Computed values

CoMn2Ge in F-43m, #216, +1.5% uniaxial strain along [001] / r2SCAN / minimum optical phonon frequency ω_min at the Γ point (imaginary modes negative): 154.0 1/cm
K2NaSbO4 in I-4 / PBEsol / minimum optical phonon frequency ω_min at the Γ point (imaginary modes negative): 36.21 1/cm / ε∞ (isotropic average): 2.792 / directionally averaged long-wavelength refractive index: 1.671 / linear birefringence (e-ray index minus o-ray index): -0.007